1. RbC2N7O6 in P-1: r2SCAN static permittivity 4
2. ZrSc₃Ag₃S₈ in No. 166: r2SCAN static permittivity 28
3. Ca₃Se₂S in No. 164: r²SCAN and r²SCAN+rVV10 static permittivity 11
4. AlSiP₃ in No. 62: r2SCAN static permittivity 17
5. LTT NiLa₂O₄: PBEsol+U static permittivity 25
6. UV3O10 in P-1: r²SCAN+U and PBEsol+U static permittivity 53
7. NiK₂F₆ in No. 225: r²SCAN+U static permittivity 5
8. AgYOTe in No. 129: r2SCAN static permittivity 20
9. Ge2Se3S in Cm: r²SCAN and r²SCAN+rVV10 static permittivity 7
10. Mn2FeWO6 in P1: r²SCAN+U and HSE06 static permittivity 23
11. Nb₃InO₉ in No. 4: r2SCAN static permittivity 49
12. NaK₃P₂O₆F₂ in No. 164: r2SCAN static permittivity 6
13. BiYS₃ in No. 11: r²SCAN and r²SCAN+rVV10 static permittivity 18
14. calcite-type CdCO₃: r2SCAN static permittivity 10
15. anti-bixbyite Mg₃N₂: r2SCAN static permittivity 10
16. beta-Si₃N₄ in No. 176: r2SCAN static permittivity 8; vs observed: static permittivity = 7.9 (ceramic, hot-pressed, at 10 GHz)
17. CrBa₂N₃ in No. 2: r2SCAN static permittivity 20
18. Ba3Al10TiO20 in C2/m: r2SCAN static permittivity 12
19. ordered Cd₀.₈Zn₀.₂O in No. 79: r2SCAN static permittivity 22
20. AlScCu₂O₄ in No. 164: r2SCAN static permittivity 11
21. AlZnGd₃S₇ in No. 173: r²SCAN and HSE06 static permittivity 14
22. CaFe2O4-type La₂BaO₄: r2SCAN static permittivity 28
23. half-Heusler RhHfAs: r2SCAN static permittivity 21
24. CoPSe in No. 61: r2SCAN static permittivity 22